Computed values

When Hf_Zn in rhombohedral GaInZnO4 (R3m, no. 160) (ordered model, q = +2, n_def = 1×10²⁰ cm⁻³, T = 300 K, BTE-RTA without phonon-carrier scattering) is calculated with r2SCAN + T-matrix and Boltzmann transport (remark: this method missed its lab check on dopants that give free carriers; the defect's scattering is probably a little low; the real, disordered material conducts heat much less well), the phonon mean free path Λ corresponding to a normalized cumulative thermal conductivity of 50% is 210 nm. We ran HSE06 (partly with r2SCAN force constants) + T-matrix and Boltzmann transport on C_Zr in monoclinic ZrO2 (P21/c, no. 14) (within the RTA at T = 300 K, neutral vacancy-interstitial-type complex with carbon off-center, concentration 1x10^20 cm^-3) (remark: the same calculation in r2SCAN missed its lab check; the host's anharmonic force constants fit less well than usual) and found that its phonon mean free path Λ corresponding to a normalized cumulative thermal conductivity of 50% is 21 nm.